According to HSE06, Li on Al's site next to O on N's site in wurtzite AlN (P63mc) (charge 0, spin 1/2, about Cs symmetry, nucleus: N with 4 Al at 1.88 to 1.89 Å, 2.9 Å from the atom with the most spin) has a principal component of A(¹⁴N) with the smallest absolute value of 0.69 MHz, a ¹⁴N principal hyperfine coupling constant (middle by magnitude) of 0.74 MHz, a largest-magnitude principal value of the ¹⁴N hyperfine tensor of 8.13 MHz and a core-polarization correction to the ¹⁴N Fermi-contact hyperfine coupling of -2.30 MHz.